GGA-PBE predicts that rock-salt InN [Fm-3m, No. 225] has a formation energy of 0.33 eV/atom. When InN (P63mc) is measured, the formation enthalpy is -17 kJ/mol, or -0.0881 eV/atom. revTPSS gives the lead tin sulfide Pb₄SnS₅ [I4/mmm, No. 139] a formation energy of -0.54 eV/atom. PET-OMat-S (machine-learned potential) predicts that PtIr₃GeSi₃ [Pm, No. 6] has a formation energy of -0.63 eV/atom. LDA gives SnTiO3 [Imma] (remark: doubtful: it includes the strain energy of another functional's geometry) a formation energy of -2.53 eV/atom. PET-OMAD-S (machine-learned potential) predicts that Sn₂Si₃CGe₄ [R3m, No. 160] has a formation energy of 0.38 eV/atom. GGA-PBE gives MnCuAg2 [P4/mmm] (remark: not the ground state) a formation energy of 0.20 eV/atom. PET-OMAD-S (machine-learned potential) gives Hg6S3Se2Te [Cm] a formation energy of -0.17 eV/atom. SevenNet-0 (machine-learned potential) gives the tin zinc telluride Sn₂ZnTe₃ [P-3m1, No. 164] a formation energy of -0.28 eV/atom. r²SCAN gives Hg3SnSe2Te2 [Pmmm] a formation energy of -0.16 eV/atom. SevenNet-l3i5 (machine-learned potential) predicts that NaLiO4 [P2/m] has a formation energy of -0.86 eV/atom. GGA-PBEsol predicts that Au₂GeS₃ [Cc, No. 9] has a formation energy of -0.07 eV/atom. LDA predicts that rock-salt NaF [Fm-3m, No. 225] has a formation energy of -2.88 eV/atom. As measured, NaF (Fm-3m) has a formation enthalpy of -576.6 kJ/mol (villiaumite). r²SCAN predicts that AgCuIn₄ intermetallic [I422, No. 97] (remark: doubtful: it includes the strain energy of another functional's geometry) has a formation energy of 0.00 eV/atom. WC predicts that the potassium yttrium tin oxide KYSn₂O₆ [P4/mmm, No. 123] (remark: doubtful: it includes the strain energy of another functional's geometry) has a formation energy of -2.06 eV/atom. MACE-MPA-0 (machine-learned potential) gives the niobium germanide NbGe₂ [Fddd, No. 70] a formation energy of -0.38 eV/atom. As measured, NbGe2 (P6222) has a formation enthalpy of -20.8 kcal/mol (298 K). MACE-MPA-0 (machine-learned potential) predicts that BaCaCu2O4 [Amm2] has a formation energy of -1.77 eV/atom. PET-OMat-S (machine-learned potential) gives Nb₃Pt₃SnGeSi₂ [Pm, No. 6] (remark: doubtful: it relaxed to a cell whose proportions differ from the given one's by over 8%) a formation energy of -0.40 eV/atom. optB88-vdW predicts that Ca2TiMoO6 [Fm-3m] has a formation energy of -3.19 eV/atom. rev-vdW-DF2 predicts that Pb₄SSeTe₂ [Pm, No. 6] has a formation energy of -0.48 eV/atom. SevenNet-0 (machine-learned potential) predicts that In2GaN3 [Imm2] has a formation energy of -0.10 eV/atom. rSCAN predicts that BaSrZr2O6 [Pmm2] (remark: doubtful: it includes the strain energy of another functional's geometry) has a formation energy of -3.61 eV/atom. GGA-PBE predicts that C15 ZrZn2 [Fd-3m] has a formation energy of -0.28 eV/atom. Experiment gives it a formation enthalpy of -148 kJ/mol, or -0.512 eV/atom (298 K). r²SCAN gives WReSSe₃ [P3m1, No. 156] (remark: doubtful: it includes the strain energy of another functional's geometry) a formation energy of -0.40 eV/atom. GGA-PBEsol gives GaScAl2O6 [Imm2] a formation energy of -2.86 eV/atom.